Calculated properties

We ran r2SCAN+rVV10 on Ti2PN (No. 62) and found that its E_form is -1.56 eV atom⁻¹.

We ran r2SCAN+rVV10 on Nb2VS4 (No. 60) and found that its E_form is -1.39 eV atom⁻¹.

We ran r2SCAN+U on Na2FeAlMo2O10 (No. 156) and found that its E_form is -2.16 eV atom⁻¹.

When TaFeSi (No. 62) is calculated with r2SCAN, the E_form is -0.53 eV atom⁻¹.